Simulation summary

Crystal  System  Method  Remark  log10 of the net rate per site in s⁻¹ at 150 °C, for this reaction in the absence of competing ones  log10 of the net rate per site in s⁻¹ at 250 °C, for this reaction in the absence of competing ones  log10 of the net rate per site in s⁻¹ at 350 °C, for this reaction in the absence of competing ones
clean ruthenium (0001) surface  reaction Ru(tmm)(CO)3 → C7H5O3Ru* + H* (by C-H scission; Ru(tmm)(CO)3 = tricarbonyl(trimethylenemethane)ruthenium) at a full inhibitor layer of trimethoxy(propyl)silane (bound by Si(nPr)(OMe)3 → SiC6H15O3* + ½ H2; 1.9 per nm²), surface cell area 1.57 nm², p = 10 Pa  transition-state theory on r2SCAN+rVV10  not checked against measurements; an unconfirmed saddle; assumes that the H is carried off; the inhibitors move aside, over an unknown barrier; with estimated vibrations  -2.2  -2.0  -1.8